Simulation summary

Calculations on the reaction Zn(iPr-amd)* → Zn* + iPr-amd* on Cu(111) (iPr-amd: N,N'-diisopropylacetamidinate) with harmonic transition-state theory on r2SCAN+rVV10//rev-vdW-DF2 (remark: the same calculation in rev-vdW-DF2 missed its lab check on barriers; the saddle has no imaginary mode on a rigid slab) yield a log₁₀ of the forward rate constant kf (s⁻¹) at 200 °C of 5.4, a log₁₀ of the forward rate constant kf (s⁻¹) at 300 °C of 6.3, a log₁₀ of the forward rate constant kf (s⁻¹) at 400 °C of 7.0 and a log₁₀(k_−1/s⁻¹), reverse step, per site with θ = 1 for each reacting adsorbate, T = 300 °C of 11.2.